DFT results

zinc silicon nitride (No. 156), -0.75% biaxial strain in the (0001) plane / PBEsol / cell volume per atom 10.3 A^3/atom